Calculated properties

[DFT-PBEsol] R8 Si (remark: doubtful: it includes the strain energy of another functional's geometry): relative total energy (Cmcm phase taken as zero) = 23.67 meV atom⁻¹
[AM05] MgTi2O5 in Cmc21: relative total energy (Cmcm phase taken as zero) = 25.53 meV atom⁻¹
[GFN1-xTB (tight binding)] PbSe in P63/mmc: relative total energy (Cmcm phase taken as zero) = 57.02 meV atom⁻¹
[TPSS] CaSi in P63/mmc (remark: doubtful: it includes the strain energy of another functional's geometry): relative total energy (Cmcm phase taken as zero) = 452.4 meV atom⁻¹
[DFT (LDA)] AgNbO3 in P4/mbm (remark: doubtful: it includes the strain energy of another functional's geometry): relative total energy (Cmcm phase taken as zero) = 6.68 meV atom⁻¹
[SevenNet-l3i5+D3(BJ) (machine-learned potential)] NaOH in Pbcm: relative total energy (Cmcm phase taken as zero) = -5.83 meV atom⁻¹
[rev-vdW-DF2] PbS in P63mc: relative total energy (Cmcm phase taken as zero) = 28.21 meV atom⁻¹
[DFT-PBE] ferroelectric LiTaO3 (remark: doubtful: it includes the strain energy of another functional's geometry): relative total energy (Cmcm phase taken as zero) = -145.1 meV atom⁻¹